Computed values

CuAlO2 [Pna21], +3% biaxial strain in the (010) plane | WC | me*: 0.64 m_0
monoclinic TaPtSe4 [#12], at 3 GPa | LDA | average volume per atom: 20.3 A^3/atom
trigonal ordered Mg0.5Zn0.5Te [#156], +4.5% biaxial strain in the (11-20) plane, other dimensions held | GGA-PBEsol | energy difference ΔE with respect to the unstrained lattice: 34.01 meV per atom | average in-plane stress (σxx + σyy)/2 (tensile > 0): 3.646 GPa
orthorhombic In2BN2As [#44] | PET-MAD-S 1.6 (machine-learned potential) (remark: without LO-TO splitting) | highest phonon wavenumber at q = 0 (without LO–TO splitting): 928 cm-1